Computed values

We ran r2SCAN+rVV10, without spin-orbit coupling, over all directions on CdZnInOF5 (Cmmm, no. 65) and found that its conduction-band effective mass is 0.38 m_e. We ran DD-RSH-CAM with spin-orbit coupling on Hg2GeSe4 (I-4, no. 82) and found that its theoretical DD-RSH-CAM Eg(min. direct) − Eg(fundamental) is 0.00 eV. We ran a learned potential, on a structure that the potential relaxed and DFT didn't on Ge4Re3Se3 (Im-3m, no. 229) and found that its MLIP-relaxed volume (no DFT relaxation) is 16.97 Å^3/atom, its E_f (MLIP energy and geometry, not DFT-relaxed) is -0.072 eV atom⁻¹ and its MLP-predicted formation energy with respect to competing phases for a structure relaxed by the MLP only, without DFT is 143 meV/atom. When rock-salt VC (Fm-3m) is calculated with r2SCAN, the E_form is -0.53 eV atom⁻¹. When it is measured, the formation enthalpy is -100.9 kJ/mol, or -0.5229 eV/atom (NaCl type).